Simulation summary

According to optB88-vdW, LaAuZn2Ga (Imm2) has a density of states N(E) averaged over approximately EF ± 0.2 eV of 0.615 states/eV per atom.
At the vdW-DF3-opt2 level, Zn4OTe3 (P-43m) (remark: doubtful) shows a density of states N(E) averaged over approximately EF ± 0.2 eV of 0.288 states/eV per atom.
According to DFT-r2SCAN, TaCu3 (I4/mmm) (fixed TaNi3 cell) has a density of states N(E) averaged over approximately EF ± 0.2 eV of 0.591 states/eV per atom and a Fermi-surface average of vF of 3.808 10⁵ m/s.
According to DFT-PBEsol, Co3TlAl2 (P4/mmm) (fixed Co3GeAl2 cell) has a density of states N(E) averaged over approximately EF ± 0.2 eV of 0.610 states/eV per atom.
At the vdW-DF level, TiTaNb6 (Amm2) (fixed TiTaW6 cell) shows a density of states N(E) averaged over approximately EF ± 0.2 eV of 1.421 states/eV per atom.
At the DFT (LDA) level, ZrNi4Ag (F-43m) shows a density of states N(E) averaged over approximately EF ± 0.2 eV of 0.690 states/eV per atom.
According to WC, Cu2HgPbS4 (I-42m) (at 4 GPa) has a density of states N(E) averaged over approximately EF ± 0.2 eV of 0.213 states/eV per atom.
At the DFT-r2SCAN level, Sr6AsN (C2/m) (-2% strain applied along the [100] axis) shows a density of states N(E) averaged over approximately EF ± 0.2 eV of 0.759 states/eV per atom, a ΔE vs. the undeformed cell of 1.760 meV atom⁻¹ and a uniaxial stress (+ tensile, − compressive) of -0.609 GPa.